Computed values

compound & space group & case & method & result \\
\hline
CrB-type niobium monoboride & - & zinc substituting for niobium, sublattice concentration 1/14 & r2SCAN+SOC & density of electronic states g(E) within roughly 0.4 eV on either side of the Fermi level 0.257 states/eV per atom \\
ordered Hf$_{0.5}$Ti$_{0.5}$Zn & Fm$\bar{3}$m, no. 225 & neutral hafnium-site vacancy, simulation box of 32 atoms & r2SCAN+SOC & density of electronic states g(E) within roughly 0.4 eV on either side of the Fermi level 0.700 states/eV per atom \\
Zn$_3$Rh$_2$La & P6/mmm, no. 191 & platinum substituting for rhodium, sublattice concentration 1/12 & DFT (PBEsol) & density of electronic states g(E) within roughly 0.4 eV on either side of the Fermi level 0.528 states/eV per atom \\
TaHfBa$_2$O$_6$ & Fm$\bar{3}$m, no. 225 & cesium substituting for barium, sublattice concentration 1/8 & OFR2 & density of electronic states g(E) within roughly 0.4 eV on either side of the Fermi level 0.172 states/eV per atom \\
CoW$_3$Mo$_2$Ta$_6$ & Immm, no. 71 & - & r2SCAN meta-GGA & density of electronic states g(E) within roughly 0.4 eV on either side of the Fermi level 0.609 states/eV per atom; modulus of rigidity (Hill average) 100.7 GPa; polycrystalline Young's modulus (Hill) 265.8 GPa; ΔH$_{mix}$ relative to Ta$_6$Mo$_5$Co (Immm) and Ta$_6$W$_5$Co (Immm) 7.558 meV atom⁻¹; Poisson's ratio ν$_H$ in the Hill approximation 0.320; longitudinal acoustic velocity (polycrystalline average) 4.879 km s⁻¹ \\
AlAu & Pnma, no. 62 & - & r2SCAN+SOC & density of electronic states g(E) within roughly 0.4 eV on either side of the Fermi level 0.228 states/eV per atom \\
MnScGe & P4/nmm, no. 129 & - & HSE12 & density of electronic states g(E) within roughly 0.4 eV on either side of the Fermi level 0.278 states/eV per atom; spin polarization P close to the Fermi level -45.43 %; maximum local spin moment 3.930 μB \\
HgRb & P$\bar{1}$, no. 2 & - & HSE06 hybrid DFT & density of electronic states g(E) within roughly 0.4 eV on either side of the Fermi level 0.482 states/eV per atom \\